Calculated properties

Task: estimate the DFT-HSE06 result for Ba$_2$IP (space group R$\bar{3}$m, no. 166) (remark: doubtful).
Answer: hole mass (harmonic mean over directions) 1.514 m_e

Task: estimate the HISS result for In2SeS (space group Pmn21).
Answer: calculated band gap 1.8 eV

Task: estimate the PET-OMat-S (machine-learned potential) result for a neutral $\mathrm{V_{Ti}}$ center in Al$_2$IrRu$_3$Ti$_2$ (space group P4/mmm, no. 123) (32-atom cell, chemical potentials of the pure elements).
Answer: defect formation energy 4.7 eV

Q: What does PBEsol+DMFT give for a (110)-oriented AlMnNiRh surface (space group F$\bar{4}$3m, no. 216) (4.1 Å thick film)?
A: The largest lasting moment of a d shell in the paramagnet is 3.885 μB and the largest instantaneous moment of a d shell is 3.987 μB.

Task: estimate the rev-vdW-DF2 result for MoSSe$_3$Te$_2$W$_2$ (space group Cm, no. 8).
Answer: hole mass (harmonic mean over directions) 0.980 m_e and energy of mixing from W2MoS4Te2 and W2MoSe4Te2 in the Cm structure 0.359 meV/atom

Task: estimate the r²SCAN+D3(BJ) result for P substituting for S in LuSBr (space group Pmmn) (1 in 8).
Answer: net spin moment of the cell 1 μB

Task: estimate the DFT-PBEsol result for a neutral $\mathrm{Al_{i}}$ center in AlGe$_3$La$_2$Rh$_4$ (space group P$\bar{4}$m2, no. 115) (30-atom simulation cell).
Answer: density of states within about 0.4 eV of the Fermi level 0.529 states/eV per atom

Q: What does BEEF-vdW give for AsGe$_2$La$_4$Ni$_4$P (space group Imm2, no. 44)?
A: The density of states within about 0.4 eV of the Fermi level is 0.693 states/eV per atom.

Q: What does r²SCAN+D3(BJ) give for a neutral $\mathrm{V_{Se}}$ center (site 2 of 5) in SSe$_7$Sn$_2$Ti$_2$ (space group P1, no. 1) (36-atom simulation cell)?
A: The density of states within about 0.4 eV of the Fermi level is 0.217 states/eV per atom.

Q: What does DFT (LDA) give for a (110)-oriented CaMgYZn surface (space group P4mm, no. 99) (7.6 Å thick film) (remark: doubtful: it includes the strain energy of another functional's geometry)?
A: The surface energy is 0.9 J/m2.

Task: estimate the DFT-PBEsol result for F$_6$Rb$_2$Tc (space group P$\bar{3}$m1, no. 164) (remark: doubtful: the average over energy may be far from the value at the Fermi level itself, and can even change the other way).
Answer: density of states within about 0.4 eV of the Fermi level 0.927 states/eV per atom

Task: estimate the DFT-r2SCAN result for a slab cut parallel to the (110) plane of MgPdRhSc (thickness ≈ 11 Å).
Answer: density of states within about 0.2 eV of the Fermi level 0.457 states/eV per atom